Computed values

compound; symmetry; system; lab value; functional; remark; result
HgIn4As4Se; R3m; -; -; HSE06; -; calculated minimum direct band gap 0.268 eV
ordered K1.5Rb0.5AuSb; Pm; -; -; HISS; -; "calculated minimum direct band gap 1.651 eV; hole effective mass (harmonic mean over directions) 1.183 m₀"
wurtzite cadmium selenide; P63mc; at 2 GPa; CdSe (P63mc) at ambient pressure: band gap = 1.74 eV (300 K); HSE06; -; calculated minimum direct band gap 1.652 eV
ordered Zn0.2Cd0.8S0.2Se0.8; Imm2; -; -; HSE06; -; calculated minimum direct band gap 1.623 eV
silver tetrachloroaurate; C2/c; +1% biaxial strain in the (001) plane; -; HSE06+D3(BJ); -; "calculated minimum direct band gap 1.981 eV; energy relative to the unstrained structure 0.249 meV/atom; average in-plane stress (σ_xx + σ_yy)/2 (tensile > 0) 0.165 GPa"
Sr3PbO4; Amm2; +3% biaxial strain in the (100) plane; -; HSE06; -; calculated minimum direct band gap 2.822 eV
Cs2KCo3Se6; C2/m; -1.2% biaxial strain in the (100) plane; -; vdW-DF; -; calculated minimum direct band gap 0.693 eV
Li3AsSe3S; Cm; -; -; RS-DDH; -; calculated minimum direct band gap 3.009 eV
Sr4GeS5; I4; at 2 GPa; -; HLE17; -; calculated minimum direct band gap 3.564 eV
ordered Ga0.5Al0.5As; Pmm2; -; -; DD-r²SCANH; -; calculated minimum direct band gap 2.107 eV
ordered AlCuSTe0.5Se0.5; Cm; on the lattice of Sc2Cu2S2TeSe; -; r²SCAN+SOC; -; calculated minimum direct band gap 0.982 eV
CdAl4P4S; R3m; -; -; PBEsol; -; calculated minimum direct band gap 2.280 eV
TlGeSbI6; P312; -; -; WC; -; calculated minimum direct band gap 1.562 eV
Al3N2P; P3m1; -; -; HISS; doubtful; calculated minimum direct band gap 0.405 eV
Hf2ZrTiO8; Cmm2; +2.4% biaxial strain in the (001) plane; -; PBEsol; -; calculated minimum direct band gap 2.599 eV
SrLi2SiTe4; I-42m; +0.8% biaxial strain in the (001) plane; -; HSE06; -; "calculated minimum direct band gap 1.315 eV; energy relative to the unstrained structure 0.553 meV/atom; average in-plane stress (σ_xx + σ_yy)/2 (tensile > 0) 0.368 GPa"